C14H12Br2O2 (P-1) by r²SCAN+rVV10 shifted to the HSE06 gap → onset of direct absorption at 1 per μm 3.37 eV, theoretical onset above band gap 0.06 eV, onset of direct absorption at 10 per μm 3.49 eV, direct absorption at 589 nm 0.00 per μm, efficiency of an ideal solar cell 0.5 μm thick by direct absorption 1.8 %